Simulation summary

crystal, space group, system, theory, remark, isotropic ⁹¹Zr hyperfine coupling a [MHz]
monoclinic ZrO2, P21/c, "Os on Zr's site, charge 0, spin 1, about C1 symmetry, nucleus: Zr with 7 O at 2.06 to 2.33 Å, 3.36 Å from the atom with the most spin", HSE06, hardly checked against measurements for such a metal; the isotropic part is numerically unsure by about 3 MHz; the isotropic part lacks core polarization, -8.57
hafnium zirconate, #7, "substitutional fluorine impurity at the oxygen site paired with a substitutional fluorine impurity at the oxygen site, polar orthorhombic phase, Hf and Zr in alternate (001) planes, charge +1, spin 1/2, on the O site with 1 Hf and 2 Zr at a mean 2.11 Å and the O site with 2 Hf and 1 Zr at a mean 2.11 Å, about C1 symmetry, nucleus: Zr with 7 O at 2.06 to 2.26 Å, 3.42 Å from the atom with the most spin", HSE06, "hardly checked against measurements for such a metal; this charge is never the stable one; much of the isotropic part may be the PAW potential's error; the isotropic part is numerically unsure by about 3 MHz; the orbital term is left out, and may be large; the isotropic part lacks core polarization", -16.2